First-principles data

Calculations on the (100) surface of ZrTiGe2Si2 (C2) (6.5 Å film) with PET-MAD-S 1.6 (machine-learned potential) yield a surface energy of 1.53 J/m2.
Calculations on orthorhombic intermetallic RuCuAl₂(110) (Cmme, no. 67) (thickness t = 6.4 Å) with PBEsol yield a mean distance to the nearest neighbour of 2.503 Å, a distance between the film's outermost nuclei of 4.497 Å and a shortest distance between two atoms of 2.478 Å.
With LDA, we obtain for the (110) surface of FeNiB (Fmmm) (3.6 Å film) a work function of 4.61 eV.
Calculations on a (001) slab of ordered W₀.₅Mo₀.₅ (approx. thickness: 13 Å, orientation: {110} (parent cubic basis), substitution: Ta for outermost Mo) with PBEsol yield a work function of 4.88 eV.